{"formula": "Na2Sn(PO4)2", "sg": "P-3", "xc": "HSE", "theoretical least direct gap [eV]": 5.98, "theoretical band gap with spin-orbit coupling [eV]": 5.82}